DFT results

According to one-shot HSE06 on r²SCAN+rVV10 orbitals and geometries, a substrate-free Hf0.5Zr0.5O2 film with a thickness of 2 cation layers, cut parallel to the (111) plane of the polar Pca21 crystal (P along c, Hf and Zr ordered on alternate planes, F substituted for 4 O per 45 Å² on each face, 2 F per O removed) (remark: not checked against measurements) has an energy of the crystal that it was cut from relative to the bulk monoclinic (P21/c) phase of 66.1 meV per cation.

At the LDA on r²SCAN+rVV10 geometries level, a free-standing (111) film of 2 cation layers cut from polar orthorhombic (Pca21) ZrO2 (polar axis c, with 4 × (O replaced by 2 F) on each face per 46 Å² cell, faces named by its polarization as cut) (remark: not checked against measurements) shows an energy of the crystal that it was cut from relative to the bulk monoclinic (P21/c) phase of 40.1 meV per cation.

According to PBEsol on r²SCAN+rVV10 geometries, a substrate-free HfO2 film with a thickness of 2 cation layers, cut parallel to the (111) plane of the polar Pca21 crystal (bare slab, polar direction along c) (remark: not checked against measurements) has an energy of the crystal that it was cut from relative to the bulk monoclinic (P21/c) phase of 60.0 meV per cation and a vacuum level at the polarization's positive face minus that at its negative face of -0.76 eV.